| Formula | Space group | Method | Remark | E_f(Schottky) per formula unit, defects at infinite separation [eV] | Formation energy of a well-separated antisite pair [eV] | Mo Frenkel defect formation energy per pair, non-interacting limit [eV] | Si Frenkel defect formation energy per pair, non-interacting limit [eV] |
|---|---|---|---|---|---|---|---|
| MoSi2 | I4/mmm | RPBE | not checked against measurements; may not be converged with the cell's size | 6.34 | 8.47 | 11.48 | 6.99 |